## bond scission in AlCl₃* forming AlCl₂* + Cl* on Al-terminated θ-CuAl₂(001) after preadsorption of 21.9 Cu atoms nm⁻², A = 1.46 nm²
harmonic transition-state theory on rev-vdW-DF2 results
remark: this method missed its lab check on clean surfaces' barriers; the layer has a lower arrangement that the search missed; the barrier may be too high, as the path starts above the reactants' lowest state; the saddle has no imaginary mode on a rigid slab; the surface itself rearranges; counts from the reactant's rearranged layer; the top may be too high, as its layer is in a higher form than the reactant's; the layer is metastable; the saddle is mainly another motion than the bond's breaking; may be too fast, as any rise to the separated fragments isn't counted
log10 of the reactive sticking probability at 300 °C: 0.0

## NiAl (space group Pm-3m), randomly placed Ni vacancies, 6.1 per 100 lattice sites, or 12% of the Ni sites, atoms at rest, averaged over directions
PBEsol + Kubo-Greenwood results
remark: not checked against measurements
residual electrical resistivity: 20.3 uOhm cm
concentration-normalised residual resistivity of the defects: 3.3 μΩ cm per % of sites

## gaseous SnHF2, name: difluorohydridotin
ωB97X-D3(BJ) results
zero-point vibrational energy (ZPVE): 0.260 eV

## Ru₂NbAl (space group Fm-3m, cubic), monocrystalline, zero surface specularity, mean over crystallographic orientations
RPBE + a Boltzmann size-effect model results
remark: not checked against measurements; its bulk resistivity comes from a calculation that missed its lab check; it has a gap in HSE06, so may be no metal
resistivity of a 5 nm wide square wire at 295 K: 276 uOhm cm
resistivity of a 10 nm wide square wire at 295 K: 158 uOhm cm
resistivity of a 20 nm wide square wire at 295 K: 97.4 uOhm cm
resistivity of a 50 nm wide square wire at 295 K: 60.2 uOhm cm